## orthorhombic ZrSnSe4 (Cmmm), at 6 GPa
r²SCAN results
density of states within about 0.2 eV of the Fermi level: 0.121 states/eV per atom

## trigonal Zn2V2Nb2O9 (P-3c1)
r²SCAN results
net magnetic moment: 0.00 μB/atom

## Mo3CrN4 (P-6m2), +0.8% biaxial strain in the (0001) plane
optB88-vdW results
density of states within about 0.2 eV of the Fermi level: 0.528 states/eV per atom

## trigonal ordered Cd0.5Hg0.5S (P3m1)
LDA results
volume: 24.0 Å³/atom

## LiAgSbNi3O8 (R3m)
PBE results
density of states within about 0.4 eV of the Fermi level: 0.383 states/eV per atom
spin polarisation near the Fermi level: 86.76 %
largest spin moment on one atom: 0.808 μB

## CdZnSi (P-6m2), at 8 GPa
SCAN results
density of states within about 0.2 eV of the Fermi level: 0.305 states/eV per atom

## monoclinic Co3Cu2 (C2/m), (100) biaxial strain, ε = -0.8%
PBEsol results
lattice constant a: 7.834 Å
lattice constant b: 3.469 Å
lattice constant c: 5.516 Å
density: 9.351 g/cm³
mean distance to the nearest neighbour: 2.435 Å
shortest distance from Co to its first shell of neighbours: 2.419 Å

## cubic RhRuZn2 (Fm-3m)
MACE-MPA-0 (machine-learned potential) results
remark: without LO-TO splitting
highest zone-center phonon frequency: 194 cm-1

## monoclinic Ru2PtCoSi4 (Pm)
PBE results
formation energy: -0.60 eV/atom

## monoclinic Pt2PdNiSi4 (Pm), at 15 GPa
PBE results
longest distance from Pt to its first shell of neighbours: 2.813 Å
change in volume: -7.210 %

## WMoSe4, sheet, +2% biaxial strain in its plane
r²SCAN results
remark: doubtful
hole mass (harmonic mean over directions): 2.292 m_e

## SnSi2Ge3 (I-4m2)
LDA results
bulk modulus: 74 GPa

## orthorhombic BiLaO3 (Pmm2)
PBE+D3(BJ) results
density: 7.219 g/cm³
mean distance to the nearest neighbour: 2.331 Å
lattice constant a: 3.854 Å
lattice constant b: 4.031 Å
lattice constant c: 5.861 Å
mean distance from the La site to its 6 nearest neighbours: 2.416 Å

## tetragonal ordered Ga0.2Al0.8Sb (I-4)
HSE06@PBE results
computed smallest direct gap: 1.576 eV
experiment: Ga0.2Al0.8Sb (alloy, F-43m): band gap 1.49 eV (300 K, cast ingot, p-type 8.6e17 to 2.8e18 cm-3, optical)

## hexagonal TiSiC2 (P63mc), -1.5% [1-100] uniaxial strain
PBE results
mean transverse strain: 0.427 %

## rhombohedral InGaCuO4 (R3m)
MACE-MPA-0 (machine-learned potential) results
volume: 12.0 Å³/atom

## MgCu2O4 (I41/a), at 3 GPa
revPBE+D3(BJ) results
mean electron effective mass: 2.22 m_e

## orthorhombic Fe5Co2Pd2Ni (Amm2), -1% [100] uniaxial strain
PBEsol results
net magnetic moment: 1.85 μB/atom

## monoclinic TiSi2O6 (C2), (001) biaxial strain, ε = -0.8%
PET-MAD-S 1.6+D3(BJ) (machine-learned potential) results
energy relative to the unstrained cell: 0.349 meV/atom
mean in-plane stress, positive in tension: -0.506 GPa

## orthorhombic PbMgSSe (Pmm2)
LDA results
remark: doubtful: it includes the strain energy of another functional's geometry
formation energy: -0.91 eV/atom

## As2O5 (Fdd2), -2.4% biaxial strain in the (100) plane
PBEsol results
lattice constant a: 8.786 Å
lattice constant b: 17.32 Å
lattice constant c: 5.530 Å
density: 3.628 g/cm³
mean distance to the nearest neighbour: 1.681 Å
shortest distance from As to its first shell of neighbours: 1.624 Å
experiment: unstrained As2O5 (phase not stated): density 4.32 g/cm³ (amorphous powder)

## Ga2Al3As5 (R3m)
PBE results
hole mass (harmonic mean over directions): 0.138 m_e

## SnSe2 (P63mc), on the lattice of SnS2
PBE+D3(BJ) results
computed band gap: 0.00 eV
experiment: unstrained SnSe2 (phase not stated): band gap 1.0 eV (indirect, bulk)

## tetragonal Cd4CBr4 (I4/mmm), lattice parameters set to Cd4CCl4 values
PBE results
remark: doubtful: the gap is so narrow that the bands may be crossed or inverted
computed band gap: 0.13 eV